Computed values

Sn5Co4 (space group C2/m) | r2SCAN | density: 8.69 g/cm³ | energy above competing phases: 77 meV/atom | cohesive energy: 3.84 eV/atom | states at Fermi level: 0.52 per eV per atom
Mg5Se3 (space group P4/mmm) | r²SCAN+rVV10 | density: 3.54 g/cm³ | energy above competing phases: 351 meV/atom | cohesive energy: 2.90 eV/atom | states at Fermi level: 0.25 per eV per atom